Computed values

Q: What does PBEsol give for Ta3Mo8 (space group C2/m)?
A: The ΔHf is -0.14 eV atom⁻¹.